{"formula": "Ti4InN2S", "sg": "P-6m2, #187", "xc": "SevenNet-l3i5 (machine-learned potential)", "remark": "without LO-TO splitting", "highest zone-center phonon [cm⁻¹]": 528}